Calculated properties

BaGa$_{2}$Ge$_{2}$Sr (space group #194) by r²SCAN → plasma frequency 3.21 eV, rms Fermi velocity 5.21 ×10⁵ m/s, resistivity times mean free path 25.9 ×10⁻¹⁶ Ω m², lowest plasma frequency 3.08 eV, highest plasma frequency 3.45 eV, resistivity times mean free path along best axis 25.1 ×10⁻¹⁶ Ω m²
Al$_{3}$Ca$_{2}$Pt (space group #166) by r²SCAN → reflectance (450 nm) 62 %, reflectance (550 nm) 67 %, reflectance (633 nm) 67 %, reflectance (650 nm) 68 %
Cs5NpSe6 (space group C2/m) by r2SCAN+rVV10 → mean Bader basin volume (Cs) 40.9 Å³, mean Bader basin volume (Np) 18.9 Å³, mean Bader basin volume (Se) 42.2 Å³
Sc4NS (space group C2/m) by r²SCAN → plasma frequency 1.64 eV, rms Fermi velocity 2.38 ×10⁵ m/s, resistivity times mean free path 48.5 ×10⁻¹⁶ Ω m², lowest plasma frequency 0.66 eV, highest plasma frequency 2.53 eV, resistivity times mean free path along best axis 22.5 ×10⁻¹⁶ Ω m²
SbSe$_{3}$Sn$_{2}$Y$_{6}$ (space group #12) by r2SCAN+rVV10 → permittivity at 633 nm (ε1) 6.6, permittivity at 633 nm (ε2) 11
Au$_{2}$NiZn$_{5}$ (space group #139) by r²SCAN → states at the Fermi level per eV per atom of its element (Ni 3d) 0.43, states at the Fermi level per eV per atom of its element (Au 5d) 0.054, states at the Fermi level per eV per atom of its element (Zn 3d) 0.005
CeHTe (space group #187) by r²SCAN → hole mass (in the ab plane) 32 m_e, hole mass (along c) 8.2 m_e
Ru$_{2}$Zr$_{13}$ (space group #2) by r²SCAN → plasma frequency 1.83 eV, rms Fermi velocity 1.69 ×10⁵ m/s, resistivity times mean free path 26.8 ×10⁻¹⁶ Ω m², lowest plasma frequency 1.66 eV, highest plasma frequency 2.05 eV, resistivity times mean free path along best axis 22.2 ×10⁻¹⁶ Ω m²